DFT results

Calculations on CdAlInO4 in Imma with sX-LDA (remark: doubtful: it includes the strain energy of another functional's geometry) yield an energy of mixing from CdIn2O4 and CdAl2O4 in the Fd-3m structure of 41.55 meV/atom.
With WC, we obtain for Cd2Al3InO8 in R-3m (remark: doubtful: it includes the strain energy of another functional's geometry) an energy of mixing from CdIn2O4 and CdAl2O4 in the Fd-3m structure of 18.02 meV/atom.
Calculations on AlCd2In3O8 in No. 166 with TPSS (remark: doubtful: it includes the strain energy of another functional's geometry) yield an energy of mixing from CdIn2O4 and CdAl2O4 in the Fd-3m structure of 29.19 meV/atom.